DFT results

Formula; Space group; Case; Functional; Result
aluminum boride (Al₃B); R3̄m; spin-orbit: if heavy; r²SCAN with the coupling to phonons; Sommerfeld coefficient γ in r2SCAN, with any correction for spin-orbit coupling 3.19 mJ/(mol K²)
Li4MgZn12Ga12; I-43m; -; r²SCAN, from the optical spectrum; plasma energy of the free electrons 4.16 eV